Computed values

CoNi7 (Fm-3m), -1.5% biaxial strain in the (001) plane, other dimensions held
functional: MACE-MPA-0 (machine-learned potential)
energy relative to the unstrained cell: 7.753 meV/atom
mean in-plane stress, positive in tension: -7.925 GPa

Mg₃HgZnS₅ (R3m), +1.5% biaxial strain parallel to (11-20)
functional: SevenNet-l3i5 (machine-learned potential)
energy relative to the unstrained cell: 2.903 meV/atom
mean in-plane stress, positive in tension: 1.335 GPa

ZrAs₂O₆F₂ (P-3m1), uniaxial strain ∥ [0001]: +2.4%, transverse dimensions constant
functional: rev-vdW-DF2
energy relative to the unstrained cell: -0.228 meV/atom
uniaxial stress, positive in tension: 0.279 GPa

MgHg3S4 (R3m), +2.4% biaxial strain in the (0001) plane, other dimensions held
functional: MACE-MPA-0+D3(BJ) (machine-learned potential)
energy relative to the unstrained cell: 11.22 meV/atom
mean in-plane stress, positive in tension: 2.824 GPa

HfO2 (Pca21), +3.38% shear strain between [010] and [001]
functional: SevenNet-l3i5+D3(BJ) (machine-learned potential)
energy relative to the unstrained cell: 3.279 meV/atom
shear stress: 2.798 GPa

Cr4Al3 (I4/mmm), -0.8% biaxial strain in the (001) plane
functional: MACE-MPA-0 (machine-learned potential)
energy relative to the unstrained cell: 1.424 meV/atom
mean in-plane stress, positive in tension: -2.208 GPa

Sr₄Ti₃O₁₀ (I4/mmm), applied [110]–[001] shear of +1.5%
functional: DFT (r2SCAN)
energy relative to the unstrained cell: 0.807 meV/atom
shear stress: 1.355 GPa

Hf2Zr2SSe7 (P3m1), -1.5% biaxial strain in the (0001) plane
functional: r2SCAN+rVV10
energy relative to the unstrained cell: 5.575 meV/atom
mean in-plane stress, positive in tension: -2.360 GPa

D019 Fe₃Ga, -1% uniaxial strain parallel to [0001]
functional: CHGNet 0.3.0 (machine-learned potential)
energy relative to the unstrained cell: 0.485 meV/atom
uniaxial stress, positive in tension: -1.200 GPa

corundum-type Ti₂O₃, +3% uniaxial strain parallel to [1-100]
functional: PET-OMat-S (machine-learned potential)
energy relative to the unstrained cell: 5.124 meV/atom
uniaxial stress, positive in tension: 5.289 GPa

h-ZrRuP (P-62m), +0.5% biaxial strain in the (11-20) plane
functional: DFT-PBEsol
energy relative to the unstrained cell: 0.895 meV/atom
mean in-plane stress, positive in tension: 1.906 GPa

InGaAl8As4P6 (Pm), -0.75% biaxial strain in the (001) plane
functional: PET-OMAD-S (machine-learned potential)
energy relative to the unstrained cell: 1.207 meV/atom
mean in-plane stress, positive in tension: -1.209 GPa

Sr2CaMgCu4Sb4 (C2/m), -1% biaxial strain in the (001) plane
functional: PET-OMAD-S (machine-learned potential)
energy relative to the unstrained cell: 1.444 meV/atom
mean in-plane stress, positive in tension: -1.028 GPa

Ru2B3 (P63/mmc), +1.12% shear strain between [11-20] and [0001]
functional: PET-OMat-S (machine-learned potential)
energy relative to the unstrained cell: 0.746 meV/atom
shear stress: 2.199 GPa

Ti3Nb2V2N7 (R3m), +2.25% biaxial strain in the (0001) plane
functional: PET-MAD-S 1.6 (machine-learned potential)
energy relative to the unstrained cell: 10.23 meV/atom
mean in-plane stress, positive in tension: 7.772 GPa

C8H6S2 (P21/c), +1.5% uniaxial strain along [001]
functional: PET-OMat-S+D3(BJ) (machine-learned potential)
energy relative to the unstrained cell: 0.052 meV/atom
uniaxial stress, positive in tension: 0.050 GPa

Pt3Ag7 (C2/m), -0.75% biaxial strain in the (001) plane
functional: PET-OMAD-S (machine-learned potential)
energy relative to the unstrained cell: 1.109 meV/atom
mean in-plane stress, positive in tension: -1.497 GPa

CoPd₄In₃ (P2/m), -0.8% biaxial strain parallel to (001)
functional: PET-OMat-S (machine-learned potential)
energy relative to the unstrained cell: 0.789 meV/atom
mean in-plane stress, positive in tension: -0.952 GPa

Cu₂ZnGeTe₄ (I-4), +1% uniaxial strain parallel to [001]
functional: DFT (r2SCAN)
energy relative to the unstrained cell: 0.396 meV/atom
uniaxial stress, positive in tension: 0.470 GPa

RbKH₂S₂O₆ (P1), +3% uniaxial strain parallel to [001]
functional: DFT-PBEsol
energy relative to the unstrained cell: 0.635 meV/atom
uniaxial stress, positive in tension: 0.655 GPa

Hg3Cu7 (C2/m), +3% uniaxial strain along [001], other dimensions held
functional: DFT (r2SCAN)
remark: doubtful
energy relative to the unstrained cell: 5.522 meV/atom

CuZnO₂ (P3m1), -2% uniaxial strain parallel to [1-100]
functional: PET-OMat-S (machine-learned potential)
energy relative to the unstrained cell: 1.383 meV/atom
uniaxial stress, positive in tension: -1.793 GPa

ordered Si₀.₅Sn₀.₅ (P3m1), -2.25% biaxial strain parallel to (0001)
functional: DFT-PBEsol
energy relative to the unstrained cell: 13.01 meV/atom
mean in-plane stress, positive in tension: -3.533 GPa

ordered Sn₀.₂Ge₀.₈Se (C2/m), +1% uniaxial strain parallel to [100]
functional: MACE-MPA-0 (machine-learned potential)
energy relative to the unstrained cell: 0.322 meV/atom
uniaxial stress, positive in tension: 0.444 GPa

Zr₂Ti₄GeAs₂ (Amm2), +1% biaxial strain parallel to (001)
functional: DFT (r2SCAN)
energy relative to the unstrained cell: 2.310 meV/atom
mean in-plane stress, positive in tension: 2.177 GPa

stannite Cu₂CdGeSe₄, +2% biaxial strain parallel to (001)
functional: PBEsol+D3(BJ)
energy relative to the unstrained cell: 3.392 meV/atom
mean in-plane stress, positive in tension: 1.285 GPa

NaBa₂O₆At (Fm-3m), -2.4% uniaxial strain parallel to [001]
functional: DFT (r2SCAN)
energy relative to the unstrained cell: 4.249 meV/atom
uniaxial stress, positive in tension: -3.638 GPa

FeSeO (P2₁/c), biaxially strained by +2.4% in the (100) plane, cell otherwise fixed
functional: hybrid DFT (HSE06)
energy relative to the unstrained cell: 14.35 meV/atom
mean in-plane stress, positive in tension: 7.536 GPa

Ga₄Al₂PSb₅ (R3), -1.5% biaxial strain parallel to (10-10)
functional: DFT-PBEsol
energy relative to the unstrained cell: 4.438 meV/atom
mean in-plane stress, positive in tension: -1.732 GPa

RbNdS₂ (R-3m), applied [0001]–[11-20] shear of +1.5%
functional: CHGNet 0.3.0 (machine-learned potential)
energy relative to the unstrained cell: 0.248 meV/atom
shear stress: 0.178 GPa

Y₂C₃N₆ (C2/m), +2.4% biaxial strain parallel to (001)
functional: DFT (r2SCAN)
energy relative to the unstrained cell: 6.905 meV/atom
mean in-plane stress, positive in tension: 3.814 GPa

InGa4P4Sb (Imm2), +2% biaxial strain in the (001) plane
functional: DFT-PBEsol
energy relative to the unstrained cell: 5.912 meV/atom
mean in-plane stress, positive in tension: 2.131 GPa